Simulation summary

## LaNiAg (space group Cmcm, #63)
DFT-r2SCAN results
interband ε2 (3 eV): 9.9
interband ε2 (5 eV): 6.1

## LaSc2O4 (space group Cmcm)
DFT-r2SCAN results
interband ε2 (0.5 eV): 14
interband ε2 (0.75 eV): 11
interband ε2 (1 eV): 9.4
interband ε2 (1.25 eV): 4.8
interband ε2 (1.5 eV): 2.4
interband ε2 (2 eV): 0.82

## Mg3Ga8 (space group Immm)
DFT-r2SCAN results
interband ε2 (3 eV): 21
interband ε2 (5 eV): 3.9

## BaCaAg2Zn2 (space group P-3m1)
DFT-r2SCAN results
interband ε2 (0.5 eV): 71
interband ε2 (0.75 eV): 30
interband ε2 (1 eV): 29
interband ε2 (1.25 eV): 25
interband ε2 (1.5 eV): 19
interband ε2 (2 eV): 11